DFT results

O-covered Mo(110) (0.50 ML, threefold sites, 2×1), surface Mo atom (bonded to O, H and 10 Mo; 1.2 Å below the adsorbate-free surface's top heavy atom; one of 2 alike) beside the adsorbed product of the step H2 → H* + H* (H2 dissociates at a bond to H), coverage = 0.89/nm2 | r2SCAN ΔSCF on r2SCAN+rVV10 geometries (remark: the product may have lower forms) | binding energy of the Mo 3d5/2 photoemission line (zero at the Fermi level, calibrated using one measured line): 228.08 eV | Mo 3d5/2 core-level shift with respect to the substrate line: 0.18 eV | initial-state contribution to the Mo 3d5/2 core-level shift relative to the substrate peak: 0.29 eV | relaxation contribution to the Mo 3d5/2 chemical shift with respect to the substrate peak: -0.11 eV